Computed values

crystal  symmetry  case  method  remark  result
amorphous HfO$_{2}$ film surface with an areal OH density of 6.7/nm²  -  inhibitor layer of benzenethiol (bound by PhSH + OH* → C6H5S* + H2O), in-plane cell area 1.19 nm², areal density of 0.8 molecules/nm²  r²SCAN+rVV10  one patch of a glass that a learned potential made  highest occupied level of the slab relative to vacuum -5.87 eV; LUMO energy of the slab relative to the vacuum level -1.88 eV
IGZO  P2/m  Os at the Ga position (Os$_{Ga}$), cation-ordered structure, lowest-energy configuration for each charge state  HSE06 hybrid DFT  the supercell may bias an open shell's anisotropy; not checked against measurements  lowest principal value of the force dipole tensor at defect charge q = +3, Fermi level at the top of the valence band (positive when it dilates the crystal) 9.1 eV; middle principal elastic dipole moment at charge +3, Fermi level at VBM (sign convention: positive expands the crystal) 14.3 eV; largest elastic dipole eigenvalue at charge +3, Fermi energy at the valence-band maximum (positive if the lattice expands) 22.4 eV
molybdenum disilicide  I4/mmm  Ti diffusion via vacancies, Mo-site substitutional–vacancy pair, vacancy also on the Mo site  PBEsol on r²SCAN geometries  not checked against measurements; may not be converged with the cell's size; a structure wasn't relaxed in its final electronic state  solute–vacancy binding energy (positive = attractive) 0.06 eV
amorphous Al$_{2}$O$_{3}$ film surface with an areal OH density of 7.2/nm²  -  reaction [C2H5S2]* + MoO2Cl2 → Cl* + [C2H5S2]MoO2Cl at a full inhibitor layer of 1,2-ethanedithiol (bound by ethanedithiol + OH* → C2H5S2* + H2O; 2.7 per nm²), less one molecule per cell,, 1.11 nm² supercell  r²SCAN+rVV10  one patch of a glass that a learned potential made; the slab has a lower form  Bader charge on the reacting Al atom in the transition state 2.56 e; Bader charge on the reacting S atom in the transition state -0.52 e; Bader charge on the reacting Mo atom in the transition state 2.41 e; Bader charge on the reacting Cl atom in the transition state -0.69 e
HZO  Pc  La at the Zr position (La$_{Zr}$), ordered alloy, lowest-energy configuration for each charge state  DD-r²SCAN  not checked against measurements  relaxation volume at charge -1, Fermi level at the top of the valence band 13.8 Å³; relaxation volume at charge -1, Fermi level at the bottom of the conduction band 11.6 Å³; change in formation energy per unit tensile biaxial strain in the (001) plane for charge state -1 with the Fermi level at the valence band maximum -265 meV/%; slope of defect formation energy vs. tensile strain, uniaxial stress along [100], charge -1, Fermi level at the valence band edge -49 meV/%
Ru(cod)(CO) adsorbed on Ru(0001)  -  cod: 1,5-cyclooctadiene  optB88-vdW//rev-vdW-DF2  the same calculation in rev-vdW-DF2 missed its lab check  formation energy w.r.t. Ru(s) + CH$_{4}$(g) + H$_{2}$O(g) + H$_{2}$(g) 7.74 eV
AlIn$_{3}$As$_{4}$  P$\bar{4}$3m  B at the Al position (B$_{Al}$), ordered alloy  HSE06 hybrid DFT  -  only stable charge state 0.00 e
tetragonal P42/nmc ZrO$_{2}$ with Mg substituting 3.12% of the cation sites and charge-compensating vacancies on 1.56% of the O sites  -  fully relaxed, single Zr$_{31}$MgO$_{63}$ SQS  DFT-LDA  not checked against measurements  tr(ε$_{∞}$)/3 5.51
amorphous SiO$_{2}$ film surface with an areal OH density of 4.1/nm²  -  bis(ethylcyclopentadienyl)ruthenium adsorbed on a full inhibitor layer of (diethylamino)trimethylsilane (bound by SiMe3(NEt2) + H* → SiC3H9* + C4H11N; 2.8 per nm²), less one molecule per cell,, 1.45 nm² supercell  optB88-vdW//r²SCAN+rVV10  not checked against measurements; one patch of a glass that a learned potential made; the slab has a lower form  molecular adsorption energy, E(surface + molecule) − E(surface) − E(molecule) -1.10 eV
the reaction Rh(CH2CHCCH2)* → Rh* + CH2CHCCH2* on Rh(111)  -  -  harmonic transition-state theory on r²SCAN+rVV10//rev-vdW-DF2  the same calculation in rev-vdW-DF2 missed its lab check on barriers; the saddle has no imaginary mode on a rigid slab; the slab's lower magnetic state isn't used  log10(k$_{1}$/s⁻¹), forward step, T = 200 °C 9.0; log10(k$_{1}$/s⁻¹), forward step, T = 300 °C 9.6; log10(k$_{1}$/s⁻¹), forward step, T = 400 °C 10.1; lg(k$_{rev}$/s⁻¹) at 300 °C, site-normalised, unit coverages 11.8
Ir at an Ti site in a-Ti$_{42}$C$_{17}$N$_{41}$  -  site-averaged  PBEsol on r²SCAN geometries  not checked against measurements; a learned potential made the glass  formation energy of the substitutional atom, bulk Ir and Ti references 4.13 eV
silicon  -  O in an interstitial position adjacent to B on a lattice site (O$_{i}$–B$_{Si}$), charge -1, C1 but nearly Cs symmetry, local vibrational mode: the highest of 5, an asymmetric Si-O-Si stretch  PBEsol at r²SCAN's lattice  -  vibrational wavenumber in the harmonic approximation using a cell with 64 sites and a single k point 1073 1/cm